Simulation summary

formula, space group, method, result
RbLiCaI₄, "P2₁/m, monoclinic", r2SCAN+rVV10, average Rb Bader charge 0.84 e; average Li Bader charge 0.88 e; average Ca Bader charge 1.56 e; average I Bader charge -0.82 e
C₃₀H₁₂F₆N₂O₂S₄, "P-1, triclinic", r2SCAN+rVV10, average C Bader charge 0.22 e; average H Bader charge 0.10 e; average O Bader charge -1.17 e; average N Bader charge -1.26 e; average S Bader charge 0.30 e; average F Bader charge -0.68 e